Calculations on an O vacancy occupied by a single H atom in amorphous In-Ga-Zn-O (In:Ga:Zn = 2:3:1) (mean over sites) with HISS + transition-state theory with r²SCAN prefactors (remark: a learned potential made the glass; not checked against measurements; in r2SCAN it would probably ionise first at some sites) yield a log10 of the lowest-barrier hop's rate per second (charge +1, H moves among the metals, at 100 °C) of -5.0, a log10 of the lowest-barrier hop's rate per second (charge +1, H moves among the metals, at 250 °C) of 0.1 and a log10 of the lowest-barrier hop's rate per second (charge +1, H moves among the metals, at 400 °C) of 3.0.
With HSE06 + transition-state theory with r²SCAN prefactors, we obtain for H interstitial in amorphous In-Ga-Zn-O (In:Ga:Zn = 2:2:1) (mean over sites) (remark: a learned potential made the glass; not checked against measurements; only 11 of 32 sites gave a value; in r2SCAN it would probably ionise first at some sites; a larger cell would probably lower r2SCAN's barrier at most sites) a log10 of the lowest-barrier hop's rate per second (charge -1, from H on metal to a hydroxyl, at 100 °C) of -1.7, a log10 of the lowest-barrier hop's rate per second (charge -1, from H on metal to a hydroxyl, at 250 °C) of 2.6 and a log10 of the lowest-barrier hop's rate per second (charge -1, from H on metal to a hydroxyl, at 400 °C) of 5.0.
With DD-PBE0 + transition-state theory with r²SCAN prefactors, we obtain for a V_O filled by two H in amorphous In-Ga-Zn-O, In:Ga:Zn = 4:2:3 (mean over sites) (remark: a learned potential made the glass; not checked against measurements; in r2SCAN it would probably ionise first at some sites) a log10 of the lowest-barrier hop's rate per second (charge 0, H moves among the metals, at 100 °C) of 4.3, a log10 of the lowest-barrier hop's rate per second (charge 0, H moves among the metals, at 250 °C) of 6.8 and a log10 of the lowest-barrier hop's rate per second (charge 0, H moves among the metals, at 400 °C) of 7.7.
With DD-PBE0 + transition-state theory with r²SCAN prefactors, we obtain for a V_O filled by two H in amorphous In-Ga-Zn-O, In:Ga:Zn = 2:1:3 (mean over sites) (remark: a learned potential made the glass; not checked against measurements; a larger cell would probably lower r2SCAN's barrier at some sites) a log10 of the lowest-barrier hop's rate per second (charge 0, from two H on metals to one H on metal and a hydroxyl, at 100 °C) of -1.0, a log10 of the lowest-barrier hop's rate per second (charge 0, from two H on metals to one H on metal and a hydroxyl, at 250 °C) of 3.0 and a log10 of the lowest-barrier hop's rate per second (charge 0, from two H on metals to one H on metal and a hydroxyl, at 400 °C) of 5.3.
Calculations on V_O + 1H defect complex in low-density a-InGaZnO4, ρ = 4.75 g cm⁻³ (mean over sites) with HSE06 + transition-state theory with r²SCAN prefactors (remark: a learned potential made the glass; not checked against measurements) yield a log10 of the lowest-barrier hop's rate per second (charge +1, H moves among the metals, at 100 °C) of -7.2, a log10 of the lowest-barrier hop's rate per second (charge +1, H moves among the metals, at 250 °C) of -1.1 and a log10 of the lowest-barrier hop's rate per second (charge +1, H moves among the metals, at 400 °C) of 2.2.
With HSE06 (relaxed in HSE06) + transition-state theory with r²SCAN prefactors, we obtain for oxygen vacancy in 1:1:4 amorphous In-Ga-Zn oxide (In:Ga:Zn cation ratio) (mean over sites) (remark: a learned potential made the glass; not checked against measurements) a log10 of the lowest-barrier hop's rate per second (charge +2, the vacancy moves, at 100 °C) of 4.7, a log10 of the lowest-barrier hop's rate per second (charge +2, the vacancy moves, at 250 °C) of 7.1 and a log10 of the lowest-barrier hop's rate per second (charge +2, the vacancy moves, at 400 °C) of 8.5.
Calculations on interstitial H in amorphous In-Ga oxide (In:Ga = 1:2) (mean over sites) with HSE06 (relaxed in HSE06) + transition-state theory with r²SCAN prefactors (remark: a learned potential made the glass; not checked against measurements; in r2SCAN it would probably ionise first at some sites; a larger cell would probably lower r2SCAN's barrier at most sites) yield a log10 of the lowest-barrier hop's rate per second (charge -1, from H on metal to a hydroxyl, at 100 °C) of -3.0, a log10 of the lowest-barrier hop's rate per second (charge -1, from H on metal to a hydroxyl, at 250 °C) of 1.7 and a log10 of the lowest-barrier hop's rate per second (charge -1, from H on metal to a hydroxyl, at 400 °C) of 4.3.
Calculations on H interstitial in amorphous In-Ga-Zn-O (In:Ga:Zn = 5:1:6) (mean over sites) with DD-PBE0 + transition-state theory with r²SCAN prefactors (remark: a learned potential made the glass; not checked against measurements) yield a log10 of the lowest-barrier hop's rate per second (charge +1, the proton moves to another O, at 100 °C) of 5.9, a log10 of the lowest-barrier hop's rate per second (charge +1, the proton moves to another O, at 250 °C) of 7.9 and a log10 of the lowest-barrier hop's rate per second (charge +1, the proton moves to another O, at 400 °C) of 9.0.
Calculations on a V_O filled by two H in amorphous In-Ga-Zn-O, In:Ga:Zn = 5:1:3 (mean over sites) with DD-PBE0 + transition-state theory with r²SCAN prefactors (remark: a learned potential made the glass; not checked against measurements; a larger cell would probably lower r2SCAN's barrier at most sites) yield a log10 of the lowest-barrier hop's rate per second (charge 0, from two H on metals to one H on metal and a hydroxyl, at 100 °C) of -4.6, a log10 of the lowest-barrier hop's rate per second (charge 0, from two H on metals to one H on metal and a hydroxyl, at 250 °C) of 0.4 and a log10 of the lowest-barrier hop's rate per second (charge 0, from two H on metals to one H on metal and a hydroxyl, at 400 °C) of 3.3.
With HISS + transition-state theory with r²SCAN prefactors, we obtain for oxygen vacancy in 3:1:2 amorphous In-Ga-Zn oxide (In:Ga:Zn cation ratio) (mean over sites) (remark: a learned potential made the glass; not checked against measurements) a log10 of the lowest-barrier hop's rate per second (charge +2, the vacancy moves, at 100 °C) of 3.2, a log10 of the lowest-barrier hop's rate per second (charge +2, the vacancy moves, at 250 °C) of 6.0 and a log10 of the lowest-barrier hop's rate per second (charge +2, the vacancy moves, at 400 °C) of 7.5.
Calculations on an O vacancy holding two H in amorphous In-Ga-Zn oxide (In:Ga:Zn = 1:3:2) (mean over sites) with r²SCAN + transition-state theory (remark: a learned potential made the glass; not checked against measurements) yield a log10 of the lowest-barrier hop's rate per second (charge 0, from two H on metals to one H on metal and a hydroxyl, at 100 °C) of -3.8, a log10 of the lowest-barrier hop's rate per second (charge 0, from two H on metals to one H on metal and a hydroxyl, at 250 °C) of 1.1 and a log10 of the lowest-barrier hop's rate per second (charge 0, from two H on metals to one H on metal and a hydroxyl, at 400 °C) of 4.0.
Calculations on a V_O filled by two H in amorphous In-Ga-Zn-O, In:Ga:Zn = 10:1:1 (mean over sites) with DD-PBE0 + transition-state theory with r²SCAN prefactors (remark: a learned potential made the glass; not checked against measurements; in r2SCAN it would probably ionise first at some sites) yield a log10 of the lowest-barrier hop's rate per second (charge 0, H moves among the metals, at 100 °C) of -0.2, a log10 of the lowest-barrier hop's rate per second (charge 0, H moves among the metals, at 250 °C) of 3.5 and a log10 of the lowest-barrier hop's rate per second (charge 0, H moves among the metals, at 400 °C) of 5.6.